## SnGeSi2O8 (Immm)
PBEsol results
hole mass (harmonic mean over directions): 1.311 m_e
shear modulus (Hill average): 140.4 GPa
Young's modulus (Hill average): 354.2 GPa
highest zone-centre vibration of the computed cell: 878.1 cm⁻¹
energy of mixing from GeSiO4 and SnSiO4 in the Cmmm structure: 22.41 meV/atom
transverse speed of sound in a polycrystal: 5.015 km/s

## Al2NP (R-3m)
PBEsol results
density of states within about 0.4 eV of the Fermi level: 0.197 states/eV per atom

## Si6C4SnGe (P1)
LDA results
remark: doubtful: the cell and its end members may not have kept one structure
energy of mixing from Si3C2Ge and Si3C2Sn in the P21 structure: 14.96 meV/atom

## Hf4S3TeSe4, sheet
PBE results
remark: doubtful: the gap is so narrow that the bands may be crossed or inverted
calculated band gap: 0.14 eV